Computed values

compound & system & functional & minimum Zr–C distance between central atom and ligand [Å] & longest center-to-ligand Zr–C distance [Å] \\
\hline
gaseous ZrCp⁺ & triplet, cation of: (cyclopentadienyl)zirconium & ωB97X-D3(BJ) & 2.360 & 2.438 \\